tetragonal ordered Sn0.5Ge0.5S2 (P-42c), in the SnGeSe4 lattice by PBEsol => elastic stiffness c33 31.95 GPa, elastic stiffness c44 12.35 GPa, ν_VRH 0.226, longitudinal sound velocity vl (polycrystalline) 2.805 km s⁻¹, transverse wave speed cT in a polycrystalline solid 1.669 km s⁻¹, Debye temperature from elastic constants 180.9 K
tetragonal MgO6Sn5 (P4mm), at 3 gigapascals by LDA (remark: doubtful: the gap is so narrow that the bands may be inverted) => hole effective mass mh* harmonically averaged over directions 1.636 m0